| Formula | Symmetry | Case | Functional | Result |
|---|---|---|---|---|
| Na2MnF6 | P-31m | - | MGGAC | magnetic moment 0.3 μB per atom |
| W2RhNi8 | C2/m | - | PBEsol | V/N 12 Å3/atom |
| CaMnSb2 | P4/nmm | +3% isotropic strain within the (001) plane | SevenNet-l3i5 (machine-learned potential) | elastic strain energy 9.682 meV per atom; average in-plane stress (tensile positive) 2.003 GPa |
| Co2PtNi | Pmma | under 4 GPa pressure | EAM (force field) | V/N 12 Å3/atom |
| ordered Si0.5Sn0.5 | F-43m | biaxially strained by +1.5% in the (111) plane, cell otherwise fixed | GFN1-xTB (tight binding) | lowest zone-center optical phonon frequency (negative if imaginary) 346.0 cm⁻¹ |
| Nb2MoAl | Fm-3m | - | r2SCAN | V/N 17 Å3/atom |
| B2Al4As5P | P3m1 | - | SevenNet-l3i5 (machine-learned potential) | lowest zone-center optical phonon frequency (negative if imaginary) 42.32 cm⁻¹ |
| HgZn5S5Se | P3m1 | - | M11 | calculated band gap 6.7 eV |